rhombohedral Ti4Cu2Co [R-3m] was studied in DFT-PBEsol, where its density ρ equals 6.218 g cm⁻³, its mean nearest-neighbour (NN) spacing equals 2.576 Å, its lattice constant a equals 2.864 Å, its unit cell dimension c equals 42.58 Å and its mean distance d_avg of the 12 nearest atoms from the Ti site equals 2.749 Å.

La2Co [R-3m] was studied in DFT-PBEsol, where its density ρ equals 6.760 g cm⁻³, its mean nearest-neighbour (NN) spacing equals 2.736 Å, its lattice constant a equals 4.052 Å and its mean distance d_avg of the 6 nearest atoms from the Co site equals 2.736 Å.